Calculated properties

Task: estimate the GFN1-xTB (tight binding) result for SnSi$_2$Ge$_3$ in #44.
Answer: softest optical mode frequency at q = 0 (negative if unstable) 51.68 1/cm

Q: What does DFT (PBEsol) give for FePdPt$_2$ in #47 (+0.75% [010]/[100] shear strain)?
A: The average distance from each atom to its closest neighbor is 2.698 Å, the shortest Pt–neighbor distance in the first coordination shell is 2.698 Å and the maximum distance from Pt to its first-shell neighbors is 2.723 Å.

Task: estimate the DFT (PBE) result for ordered Cd$_{0.5}$Zn$_{0.5}$S in #156 ((0001) in-plane biaxial strain of +1.5%).
Answer: V/N 23.5 Å3/atom

Task: estimate the DFT (PBEsol) result for ZrAl in #123 (+1.6% strain along [001], no Poisson relaxation).
Answer: near-Fermi-level density of states (DOS, window half-width ≈ 0.2 eV) 0.757 states/eV per atom, ⟨v$_F$⟩ 4.872 10⁵ m/s, strain energy E$_s$ 2.080 meV/atom and tension-positive uniaxial stress 2.397 GPa